DFT results

[r²SCAN+rVV10] otherwise H-covered Si(110), reaction SiH3Cl(g) → SiH3* + Cl* (dissociative adsorption) at two top atoms that face each other across a trough (bare Si and bare Si), 1.25 nm² cell (remark: not checked against measurements): ΔE_ads before reaction (negative if bound) = -0.24 eV, E_rxn (product vs. separated reactants) = -2.34 eV
[r²SCAN+rVV10] α-cristobalite SiO₂(101) surface with 4.9 single silanol groups/nm², reaction O-B(OMe)2* + H2O → O-B(OH)(OMe)* + MeOH (co-reactant's ligand exchange; following O-H* + B(OMe)3 → O-B(OMe)2* + MeOH; the grafted B is bonded to one O of the surface), 1.63 nm² cell (remark: not checked against measurements): pre-reaction adsorption energy (negative = energetically favorable) = -0.77 eV, E(separated products) − E(separated reactants) = 0.33 eV, net energy change from isolated reactants to isolated products at the most favorable site examined = 0.03 eV, reaction energy from isolated reactants to adsorbed products (before desorption) = -0.49 eV, energy of desorption of the volatile reaction product = 0.82 eV
[rev-vdW-DF2//r²SCAN+rVV10] Ge(110), with one H on each top Ge atom, etch step (*Ge)(*GeH)GeBr2 + Br2(g) → (*GeH)GeBr3 + *GeBr (Br2 breaking the Ge-Ge back bond; once the site has reacted with 1 HBr), 1.36 nm² cell (remark: not checked against measurements): adsorption energy of the reactant in the initial state, negative when bound = -0.50 eV, product energy with respect to the separated reactants = -2.76 eV
[RPBE//r²SCAN+rVV10] bare AlN(0001̄)-2×2 surface with Al adatoms, reaction PH3(g) → PH2* + H* (dissociative adsorption; PH2 goes to the Al adatom and H to the N rest atom) at an adatom and the nearest rest atom (bare Al and bare N), 1.00 nm² cell (remark: not checked against measurements): ΔE_ads before reaction (negative if bound) = -0.67 eV, E_rxn (product vs. separated reactants) = -2.64 eV
[HSE06-D3(BJ)//r²SCAN+rVV10] (0001) face of β-Si₃N₄ carrying 6.0 Si–H and 6.0 NH per nm², etch step (*N)2(*NH)SiH + HCl(g) → (*N)2SiHCl···*NH2 (HCl adding across the Si-N back bond (to *NH)), 1.50 nm² cell (remark: not checked against measurements): energy of adsorption before reaction (negative = favourable) = -0.33 eV
[HSE06-D3(BJ)//r²SCAN+rVV10] 2×1-reconstructed Si₀.₅Ge₀.₅(100) surface, one Cl per dimer atom, etch step (*Ge)(*Si)GeCl2 + Cl(g) → (*Ge)GeCl3 + *Si• (Cl• breaking the Ge-Si back bond, from the Ge side; once the site has reacted with 1 Cl2), at a site where one Ge atom starts bonded to Cl at 2.18, Cl at 2.27, Si at 2.44, Ge at 2.53 Å, 1.22 nm² cell (remark: not checked against measurements; includes the strain of a crowded layer; one random arrangement of the alloy; without the halogen atom's spin-orbit coupling): adsorption energy of the reactant in the initial state, negative when bound = -0.33 eV
[rev-vdW-DF2//r²SCAN+rVV10] hydroxylated α-Al2O3(0001), with 15.3 bridging OH per nm², reaction O-H* + SiH3Cl → O-SiH3* + HCl (first ligand exchange), 1.37 nm² cell (remark: not checked against measurements): pre-reaction adsorption energy (negative = energetically favorable) = -0.42 eV, E(separated products) − E(separated reactants) = 0.02 eV, net energy change from isolated reactants to isolated products at the most favorable site examined = -0.20 eV
[rev-vdW-DF2//r²SCAN+rVV10] clean wurtzite ZnO(101̄0) surface, reaction SiH3(NiPr2) → SiH3* + NiPr2* (dissociative adsorption), 1.34 nm² cell (remark: not checked against measurements): ΔE_ads before reaction (negative if bound) = -0.92 eV